Simulation summary

Compound & Case & Method & Remark & Result \\
\hline
Ni3Si/AlGaN2 (10-10) stack & - & r²SCAN with HSE06 band edges & this method failed its lab check & electron barrier height 1.86 eV; hole barrier height 2.32 eV \\
amorphous SiO2/largely crystalline HfO2 with an oxide layer of 75% Th and 25% B & - & DFT-r2SCAN & a learned potential made the glass & threshold voltage shift -0.376 V; additional thickness 2.928 Å; energy difference ΔE per cation relative to the parent oxide crystal 0.416 eV \\
film of ZrO2 on AlGaAs2 & - & DFT-r2SCAN & a learned potential made the glass; this method failed its lab check & density of the dielectric 5.262 g cm⁻³; insulator ε∞ 4.525 \\
ScZn/c-BN (110) stack & - & DFT-r2SCAN & - & interfacial energy γ 2.06 J m⁻² \\
TiRu on F-terminated diamond(110) & - & r²SCAN with HSE06 band edges & this method failed its lab check & electron barrier height 3.15 eV; hole barrier height 2.15 eV \\
interfacial Sn occupying the Ga site at the Au(001)/β-Ga2O3(100) contact & 2.83×10¹⁴/cm² & DFT-HSE06 & a lone dopant may differ; an idealized interface; the same calculation in r2SCAN failed its lab check on Si and Ge & ΦBn 0.97 eV; p-type Schottky barrier height 3.21 eV \\
NbAs2 (10-1) on top of YAlO3 (110) & - & r²SCAN+rVV10 with HSE06 band edges & this method failed a lab check: a barrier's change between two metals on one substrate & electron barrier height 3.47 eV; hole barrier height 3.89 eV \\
CdTi on amorphous ZrO2 & - & DFT-r2SCAN & a learned potential made the glass & Φm,vac (separated metal slab) 3.485 eV; ideal work of separation with unrelaxed surfaces 2.275 J m⁻² \\